Computed values

Compound & Space group & System & Method & Remark & Result & lab value \\
\hline
Al3P2As & P-4m2, no. 115 & at 3 GPa & PET-OMat-S+D3(BJ) (machine-learned potential) & - & directionally averaged lattice thermal conductivity κL at 300 K 34.93 W/(m K); lattice thermal conductivity κ⊥ (normal to c) at 300 K 40.23 W/(m K); κL,c(300 K) 24.33 W/(m K); isotopically pure lattice thermal conductivity κ_pure at 300 K, averaged over x, y and z 34.93 W/(m K) & - \\
YTeF & P-6m2, no. 187 & - & r2SCAN & doubtful: two programs disagree under PBEsol & directionally averaged lattice thermal conductivity κL at 300 K 4.845 W/(m K); lattice thermal conductivity κ⊥ (normal to c) at 300 K 4.337 W/(m K); isotopically pure lattice thermal conductivity κ_pure at 300 K, averaged over x, y and z 4.934 W/(m K) & - \\
InGa2Al3P6 & P-4m2 & at 1 GPa & PET-OMAD-S (machine-learned potential) & - & directionally averaged lattice thermal conductivity κL at 300 K 26.85 W/(m K); lattice thermal conductivity κ⊥ (normal to c) at 300 K 31.22 W/(m K); κL,c(300 K) 18.11 W/(m K); isotopically pure lattice thermal conductivity κ_pure at 300 K, averaged over x, y and z 27.14 W/(m K) & - \\
LaLiNI & R3m, no. 160 & - & r2SCAN & - & directionally averaged lattice thermal conductivity κL at 300 K 2.765 W/(m K); lattice thermal conductivity κ⊥ (normal to c) at 300 K 3.670 W/(m K); κL,c(300 K) 0.956 W/(m K); isotopically pure lattice thermal conductivity κ_pure at 300 K, averaged over x, y and z 2.768 W/(m K) & - \\
GaAl4N5 & Immm & -3% uniaxial strain along [010] & PET-OMat-S (machine-learned potential) & - & directionally averaged lattice thermal conductivity κL at 300 K 22.56 W/(m K); isotopically pure lattice thermal conductivity κ_pure at 300 K, averaged over x, y and z 22.69 W/(m K) & - \\
Mg2BeCd3Te6 (magnesium beryllium cadmium telluride) & P3m1, no. 156 & - & r2SCAN & doubtful & directionally averaged lattice thermal conductivity κL at 300 K 2.575 W/(m K); κL,c(300 K) 2.125 W/(m K); isotopically pure lattice thermal conductivity κ_pure at 300 K, averaged over x, y and z 2.616 W/(m K) & - \\
zinc-blende magnesium selenide & F-43m, no. 216 & - & PET-OMAD-S (machine-learned potential) & - & directionally averaged lattice thermal conductivity κL at 300 K 11.83 W/(m K); isotopically pure lattice thermal conductivity κ_pure at 300 K, averaged over x, y and z 12.40 W/(m K) & - \\
zinc-blende cadmium telluride & F-43m, no. 216 & -1% biaxial strain in the (110) plane & PET-OMAD-S+D3(BJ) (machine-learned potential) & - & directionally averaged lattice thermal conductivity κL at 300 K 5.307 W/(m K); isotopically pure lattice thermal conductivity κ_pure at 300 K, averaged over x, y and z 5.417 W/(m K) & unstrained CdTe (F-43m): thermal conductivity = 5.9 W/(m K) (300 K) \\